Task: estimate the SCAN result for the (11-20) surface of TaP (space group P-6m2) (6.6 Å film) (remark: doubtful: it includes the strain energy of another functional's geometry).
Answer: γ_surf 2.70 J m⁻²